rev-vdW-DF2 gives the band of the symmetric C-H stretch of CH3 bonded to C (one mode per cell) at the reacting site after the step O-MoCl4* + AlEt3 → O-MoEtCl3* + AlEt2Cl (earlier: MoCl5 binds at O-H and loses Cl as HCl) on α-cristobalite SiO2(101) with 4.9 single silanols per nm² (1.6 nm² cell) (remark: the product may have lower forms) an average interatomic distance in the bonds that stretch of 1.103 Å.